Formula & Case & Theory & Remark & Binding energy E_b of the molybdenum 3d5/2 level with respect to the Fermi energy after calibration to one experimental line [eV] & Mo 3d5/2 binding energy shift relative to the substrate peak [eV] \\
\hline
pristine Mo(110) & surface Mo atom (bonded to 10 Mo, and to Cl and Hf of the adsorbate; 0.1 Å below the adsorbate-free surface's top heavy atom) beside reacted HfCp2Cl2 (split into C10H9ClHf (on Mo), H (on Mo) and Cl (on Mo)), coverage 0.89 per nm² & PBEsol ΔSCF on r2SCAN+rVV10 geometries & its lab check passed, but had no case like this; other products may be lower & 227.53 & -0.37 \\